compound, space group, case, theory, remark, calculated VBM–CBM gap [eV], observed
NbW2Ge2Si4, I4mm, "(110) surface, 6.9 Å film", hybrid DFT (HSE06), -, 0.00, -
SnGe₃RuP₄, "P1, triclinic", -, DFT (r2SCAN), -, 1.06, -
CoPdCuSn(112̄0) slab, "P3m1, trigonal", t_film = 5.8 Å, hybrid DFT (HSE06), -, 0.00, -
InAlGaNAs₂, "P1, triclinic", -, hybrid DFT (HSE06), -, 0.00, -
KTaO3, R-3, "(10-11) surface, 13.6 Å film", hybrid DFT (HSE06), -, 5.80, KTaO3 (Pm-3m): band gap = 3.6 eV (n-type)
Ba2Ga2SnGeSb6, Pm, -, DFT (PBEsol), -, 0.00, -
KGaTe₂, "C2/m, monoclinic", -, hybrid DFT (HSE06), -, 0.31, -
TaSn₃S₆Se₂, "Pm, monoclinic", -, HSE06+D3(BJ), -, 0.00, -
Ga2SSe2, Cm, -, DFT (LDA), -, 0.42, -
ZrHf2Se3S3, Cm, -, MN12-SX, -, 1.56, -
Ga₂AlBAs₄(010) slab, "Cm, monoclinic", t_film = 3.8 Å, HISS, -, 2.53, -
Mn3Co5Ni2, P4/mmm, "(110) surface, 5.2 Å film", DFT (r2SCAN), not the ground state, 0.00, -
CrIr₂, "Cmcm, orthorhombic", -, hybrid DFT (HSE06), -, 0.00, -
NbAu₂Zn₃, "P4/mmm, tetragonal", -, r²SCAN+SOC, -, 0.00, -
WZnAl2, I-4m2, "(100) surface, 9.2 Å film", HSEsol, -, 0.00, -
Ca2Mg3Zn, P63/mmc, "(10-10) surface, 5.3 Å film", DFT (LDA), -, 0.00, -
Y₂Au₂Pb, "P4₂/mnm, tetragonal", -, HSEsol, -, 0.00, -
Ti4AlC2S, P-6m2, -, hybrid DFT (HSE06), -, 0.00, -
Ag₄Cu(101) slab, "P4/mmm, tetragonal", t_film = 8.4 Å, hybrid DFT (HSE06), -, 0.00, -
Rh₄NiIn₅(110) slab, "P4/mmm, tetragonal", t_film = 8.8 Å, hybrid DFT (HSE06), -, 0.00, -
Rb₃AuI₂, "I4/mmm, tetragonal", -, hybrid DFT (HSE06), -, 3.51, -
Ag₂CdSnS₂Se₂, "P1, triclinic", -, TPSSh, -, 0.87, -
Ba₃In₂As₄(110) slab, "C2/m, monoclinic", t_film = 12.5 Å, HISS+SOC, -, 1.40, -
CdPbS₂, "C2/m, monoclinic", -, hybrid DFT (HSE06), -, 1.32, -